First-principles data

SrY2Se4 (Fd-3m) by DFT-PBEsol => lowest optical-branch frequency at the BZ center (negative for an imaginary mode) 43.45 cm^-1, mean clamped-ion dielectric constant 5.703, mean long-wavelength refractive index 2.388, Δn (ne − no) 0.000
CrCuTe4 (P2/m) by DFT (r2SCAN) => mean atomic volume 27.0 Å3/atom
Zr2TaNbGe2 (Immm), +3% biaxial strain in the (001) plane by DFT (r2SCAN) => lowest optical-branch frequency at the BZ center (negative for an imaginary mode) 108.2 cm^-1
KBr2 (C2/m), +3% biaxial strain in the (100) plane by DFT-PBEsol => a 8.423 Å, b lattice parameter 5.053 Å, c-axis lattice parameter 12.34 Å, crystal density 2.678 g/cc, avg. NN distance rNN 2.908 Å, minimum first-shell distance around K 3.235 Å
Ag2ZnPbS2Te2 (Fmm2) by vdW-DF-cx => mean density of states in a window of roughly ±0.2 eV centred on EF 0.300 states/eV per atom
Cs2NaAuO (P4/mmm) by DFT-PBEsol => mean atomic volume 30.7 Å3/atom
In2Ga2P3Sb (Cmm2) by PET-OMAD-S (machine-learned potential) => mean atomic volume 24.7 Å3/atom
CdPbSe2 (P4/mmm) by SCAN+rVV10 => mean density of states in a window of roughly ±0.2 eV centred on EF 0.137 states/eV per atom
HfIrGe2 (P4/nmm) by PET-OMat-S (machine-learned potential) => Hill shear modulus 65.53 GPa, Hill Young's modulus EH 168.4 GPa, elastic stiffness coefficient c11 204.7 GPa, elastic stiffness coefficient c12 107.9 GPa, elastic stiffness coefficient c13 81.27 GPa, elastic stiffness coefficient c33 222.2 GPa
K2AsBr5 (C2) by r2SCAN+D3(BJ) (remark: doubtful) => hole effective mass (harmonic mean over directions) 1.805 mₑ
MoMn2Al (Fm-3m), -4.5% biaxial strain in the (001) plane by PBEsol+SOC (remark: doubtful) => mean density of states in a window of roughly ±0.2 eV centred on EF 1.094 states/eV per atom, largest local spin magnetic moment μ_spin 1.404 Bohr magnetons, maximum absolute local orbital moment 0.023 Bohr magnetons
CsBiS2 (R-3m) by DFT-PBEsol => hole effective mass (harmonic mean over directions) 0.723 mₑ, Hill shear modulus 22.76 GPa, Hill Young's modulus EH 57.67 GPa, elastic stiffness coefficient c11 71.41 GPa, elastic stiffness coefficient c12 20.10 GPa